Calculated properties

formula, system, method, remark, result
antipolar orthorhombic Pbca HfO₂ with a cerium cation fraction of 6.25%, "lattice-matched to the polar phase's (111) plane under +1% biaxial strain, own minimum-energy orientation, cation disorder from a single Hf₃₀Ce₂O₆₄ SQS", DFT (PBEsol), not checked against measurements, energy relative to the polar orthorhombic Pca2_1 film -10.0 meV per formula unit
wurtzite AlN with 8.33% Ca and 4.17% Ta on the cation sublattice, "σ = 0, single SQS configuration, Al₄₂Ca₄Ta₂N₄₈", r2SCAN+rVV10, -, V/N_cation 21.99 Å³; unit-cell c/a ratio 1.584; mean u parameter 0.3842
gas-phase ligand-exchange reaction BCl₃ + BH₃ → BHCl₂ + BH₂Cl, -, ωB97X-D3(BJ), -, entropy of reaction at 298 K and 1 bar 24.5 J/(mol K); zero-point vibrational energy contribution to the heat of reaction 5.7 kJ mol⁻¹
"columnar-ordered Sc-substituted wurtzite GaN (Sc on 50% of cation sites, filled columns parallel to the c axis)", "relaxed lattice, Ga₂₄Sc₂₄N₄₈ simulation cell", HSE06 hybrid DFT, not checked against measurements, electromechanical coupling coefficient k_t² 17.4 %